DFT results

Task: estimate the DFT (r2SCAN) result for orthorhombic PaLuAsTe2 (Cmcm).
Answer: formation energy -1.2 eV per atom

Q: What does DFT (r2SCAN) give for orthorhombic AlGaMgO4 (Imma)?
A: The computed band gap is 4.8 eV.

Q: What does the study of a defect in HSE06 (on r2SCAN+rVV10's structures) give for P on S's site in NaAlS2 (P63mc)?
A: The defect's acceptor level by HSE06, above the valence-band top is 0.37 eV and the defect's deepest level by HSE06, from the nearer band edge is 0.37 eV.

Task: estimate the DFT (r2SCAN) result for orthorhombic Ga3TiHfSb (Cmcm).
Answer: formation energy -0.5 eV per atom

Task: estimate the DFT (r2SCAN) result for chalcopyrite-type CuPN2.
Answer: density 5.32 g/cm³, energy above competing phases 16 meV/atom and cohesive energy 4.48 eV/atom

Task: estimate the DFT (r2SCAN) result for tetragonal PbF4 (I4/mmm).
Answer: bulk modulus 42 GPa

Q: What does DFT (r2SCAN) give for cubic Hg2AuPa (Fm-3m)?
A: The volume is 22 Å³ per atom.

Q: What does hybrid DFT (HSE06) give for monoclinic LuNa3I6 (C2)?
A: The computed least direct gap is 4.61 eV.